{"compound": "Zn2HfGeO6", "space_group": "R3", "method": "GGA-PBEsol", "volume [Å^3/atom]": 10.5}
{"compound": "ZnWO4", "space_group": "P2/c", "system": "(001) surface, 9.8 Å film", "method": "GGA-PBEsol", "mean nearest-neighbor separation [Å]": 1.846, "z_max − z_min of the slab's atomic positions [Å]": 9.299, "min. internuclear distance [Å]": 1.787}
{"compound": "MnCoSi (0 0 1) surface", "space_group": "Pnma", "system": "t_film = 6.8 Å", "method": "GGA-PBE", "net magnetization [μB/atom]": 1.25}
{"compound": "BiSb3SeTe5", "space_group": "Cm", "system": "neutral Te vacancy (site 4 of 5), 30-atom cell", "method": "HSE06+D3(BJ)-ATM", "calculated largest energy gap near the Fermi level [eV]": 0.337, "calculated HOMO-LUMO energy gap ΔEHL [eV]": 0.337}
{"compound": "In3Al2GaN6 (0 1 0) surface", "space_group": "Cm", "system": "t_film = 5.0 Å", "method": "GGA-PBEsol", "mean nearest-neighbor separation [Å]": 1.902, "z_max − z_min of the slab's atomic positions [Å]": 3.607, "min. internuclear distance [Å]": 1.808}
{"compound": "Sc3AlInN5", "space_group": "Cm", "method": "r²SCAN", "remark": "doubtful: it includes the strain energy of another functional's geometry", "formation enthalpy [eV per atom]": -1.49}
{"compound": "zinc-blende SiGe", "space_group": "F-43m", "system": "(110) surface, 15.9 Å film, hydrogen-capped", "method": "PBE0@PBE", "E_vac − E_CBM [eV]": 3.00}
{"compound": "RbGdS2", "space_group": "R-3m", "system": "(11-20) surface, 8.1 Å film", "method": "GGA-PBEsol", "maximum local spin moment [μ_B]": 6.786}